Simulation summary

Crystal & Symmetry & Case & Theory & Remark & Result \\
\hline
Zr$_{2}$TiNb$_{3}$N$_{6}$ & P3m1, #156 & sulfur substituting for nitrogen (site 3 of 6), 1 of 24 replaced & N12 & - & density of states within about 0.4 eV of the Fermi level 0.368 states/eV per atom \\
CrFe$_{2}$Pt$_{9}$ & P4/mmm, #123 & neutral chromium antisite on the platinum site (site 2 of 4), 48 atoms per supercell, pure elements as reference & PBEsol & not the ground state & formation energy 0.36 eV \\
Li$_{3}$AlGa$_{2}$O$_{6}$ & Cm, #8 & - & r2SCAN & doubtful & hole mass (harmonic mean over directions) 1.514 m_e \\
BaSrNi$_{2}$Zn$_{2}$Ge$_{4}$ & C222, #21 & - & GAM & - & formation energy -0.09 eV per atom \\
Zr$_{6}$AuSn & Pm$\bar{3}$, #200 & neutral tin antisite on the zirconium site, 32-atom supercell & r2SCAN & - & density of states within about 0.4 eV of the Fermi level 0.867 states/eV per atom \\
MgNi$_{2}$In & P4/mmm, #123 & neutral nickel vacancy defect, 32-atom supercell & r2SCAN & - & density of states within about 0.4 eV of the Fermi level 0.521 states/eV per atom \\
Co$_{3}$Si & Fm$\bar{3}$m, #225 & neutral silicon antisite on the cobalt site (next to 8 Co), 32-atom cell, Co-rich growth conditions & PBEsol & - & formation energy -0.05 eV \\
La$_{2}$Rh$_{4}$AlGe$_{3}$ & P$\bar{4}$m2, #115 & neutral aluminum antisite on the lanthanum site, 40-atom supercell & r2SCAN & - & density of states within about 0.4 eV of the Fermi level 0.532 states/eV per atom \\
CuZrP$_{2}$ & P4/nmm, #129 & gold substituting for copper, 1 of 8 replaced & HSE06 & - & density of states within about 0.4 eV of the Fermi level 0.236 states/eV per atom \\
IrPt$_{3}$ & Pm$\bar{3}$m, #221 & - & HSE06 & - & density of states within about 0.4 eV of the Fermi level 1.021 states/eV per atom \\
Hg$_{3}$ZnS$_{4}$ (010) & Cm, #8 & thickness t = 10.1 Å & HSE06 & - & surface energy 0.24 J/m² \\
Rb$_{2}$SrZn$_{2}$Se$_{2}$S$_{2}$ & Cm, #8 & - & MACE-MPA-0 (machine-learned potential) & - & formation energy -1.21 eV per atom \\
MgHfIr2 & Fm-3m & (110) surface, 4.5 Å film & MS1 & - & calculated band gap 0.00 eV \\
AuAg$_{4}$ (10$\bar{1}$1) & R$\bar{3}$m, #166 & thickness t = 7.4 Å & r2SCAN & - & surface energy 1.04 J/m² \\
SrCrMn₂F₈ & Cmmm, No. 65 & (100) surface, 7.0 Å film & HSEsol & not the ground state & largest spin moment on one atom 4.387 μB \\
Sr2NbO4 & I4/mmm & - & MACE-MPA-0 (machine-learned potential) & - & shear modulus (Hill average) 50.96 GPa; Young's modulus (Hill average) 133.6 GPa; elastic constant C11 226.6 GPa; elastic constant C12 45.34 GPa; elastic constant C13 78.88 GPa; elastic constant C33 201.0 GPa \\
hexagonal gallium(III) sulfide & - & tellurium substituting for sulfur (site 3 of 3), 1 of 18 replaced & PBEsol & - & substitution energy 1.05 eV \\
Hf$_{8}$Ni$_{3}$Ge & P422, #89 & - & MACE-MPA-0 (machine-learned potential) & - & shear modulus (Hill average) 40.48 GPa; Young's modulus (Hill average) 110.2 GPa; highest zone-centre vibration of the computed cell 199.4 cm⁻¹; energy of mixing from Hf2Ge and Hf2Ni in the I4/mcm structure 18.26 meV/atom; Poisson's ratio (Hill average) 0.361; longitudinal speed of sound in a polycrystal 3.846 km/s \\
Pd$_{3}$Ag$_{2}$Al & C2/m, #12 & lead substituting for aluminum, 1 of 6 replaced & PBEsol & - & density of states within about 0.4 eV of the Fermi level 0.276 states/eV per atom \\
zirconium germanate & I4$_{1}$/a, #88 & rhodium substituting for zirconium, 1 of 8 replaced & r2SCAN & - & substitution energy 11.44 eV \\
Mg$_{2}$MnI$_{6}$ & P$\bar{3}$1m, #162 & - & DD-RSH-CAM & - & magnetic moment 0.56 μB per atom \\
WCo$_{3}$ (100) & I4/mmm, #139 & thickness t = 7.1 Å & PBEsol & - & magnetic moment 0.36 μB per atom \\
TiMo$_{7}$ & P4/mmm, #123 & neutral molybdenum vacancy defect (site 4 of 4), 32-atom cell, Ti-rich growth conditions & SG4 & doubtful: it includes the strain energy of another functional's geometry & formation energy 3.76 eV \\
beta-aluminum titanate & Cmcm, #63 & antimony substituting for titanium, 1 of 6 replaced & WC & - & net spin moment of the cell 0.998 μB; largest spin moment on one atom 0.229 μB \\
Sn$_{4}$SiGe$_{5}$ & Cm, #8 & neutral silicon antisite on the tin site (site 2 of 4), 30 atoms per supercell, pure elements as reference & HSE06 & doubtful: it includes the strain energy of another functional's geometry & formation energy 0.17 eV \\
In$_{4}$Al$_{3}$AsSb$_{6}$ & P1, #1 & neutral arsenic antisite on the indium site (site 3 of 4), 28-atom supercell & HSE06 & - & calculated widest gap near the Fermi level 0.592 eV; calculated gap between filled and empty levels 0.592 eV \\
Hf$_{5}$Ti$_{5}$Ge$_{6}$ & Amm2, #38 & neutral hafnium vacancy defect (next to 5 Ge, 6 Hf and 4 Ti), 32 atoms per supercell, pure elements as reference & HSE06 & doubtful: it includes the strain energy of another functional's geometry & formation energy 3.27 eV \\
TaNb$_{2}$Mo$_{3}$ (110) & P4/mmm, #123 & thickness t = 4.5 Å & PBEsol & - & surface energy 2.91 J/m² \\
ScTiNi4AlGa & Imm2 & - & SevenNet-0 (machine-learned potential) & - & volume 14.0 Å³ per atom \\
Fr$_{2}$RbSb & P6$_{3}$/mmc, #194 & phosphorus substituting for antimony, 1 of 8 replaced & HSE06 & - & calculated widest gap near the Fermi level 0.254 eV; calculated gap between filled and empty levels 0.254 eV \\
TiTa$_{6}$Nb$_{2}$ (10$\bar{1}$0) & P$\bar{3}$m1, #164 & thickness t = 8.0 Å & r2SCAN+SOC & doubtful: it includes the strain energy of another functional's geometry & surface energy 2.76 J/m² \\
CdGaNO & Pca2$_{1}$, #29 & indium substituting for gallium, 1 of 8 replaced & SevenNet-0 (machine-learned potential) & - & substitution energy 1.28 eV \\